Computed values

compound  space group  system  method  remark  orientationally averaged effective hole mass (harmonic average) [m₀]
BaSr3F8  R-3m  +1% biaxial strain in the (0001) plane  WC  doubtful  2.916